Computed values

We ran HSE on Ga-on-Hf substitutional defect near the amorphous HfO2/amorphous InGa3Zn2O8 heterointerface (6.1 Å from interface 1 in a-HfO2, coordinated by 7 O) (remark: one site in one model; this method missed its lab check) and found that its Fermi contact coupling of 17O at the atom carrying the most spin, charge state 0 is -42.2 MHz.